First-principles data

PET-OMAD-S (machine-learned potential) run on ordered In1.5Ga0.5S2Te in Cm, #8, substitutional As impurity at the S site (site 4 of 4), 1 in 12 finished: ΔE_sub = 1.6 eV
r²SCAN run on Pb4CdSe2Te3 in Cm, #8, substitutional I impurity at the Se site (next to 3 Cd and 3 Pb), 1 in 6 finished: ΔE_sub = 0.5 eV
PET-OMat-S (machine-learned potential) run on Fe4NiAl5 in P4/mmm, Pt substituting for Ni, 1 in 4 finished: ΔE_sub = -0.7 eV
r2SCAN+D3(BJ)-ATM run on copper titanium oxide Cu2Ti3O8 in C2/m, #12, substitutional Zr impurity at the Ti site (site 1 of 2), 1 in 6 (remark: not the ground state) finished: ΔE_sub = -0.2 eV